First-principles data

Within r2SCAN, Si-site C in α-quartz SiO2 in #154 (charge 0, C2 symmetry, local vibrational mode: the 3rd highest of 6, in a phonon gap) (remark: its lab check passed, but had no case like this) is found to have a harmonic isotopic shift Δν relative to ¹²C on ¹³C labeling of the defect's C atom of -18.0 cm-1.
Within rev-vdW-DF2, the N-transfer step from adsorbed CH3N to the Ru(0001) surface, CH3N* → CH3* + N* (remark: not checked against measurements) is found to have a reaction energy for separately adsorbed reactants and products of -0.24 eV.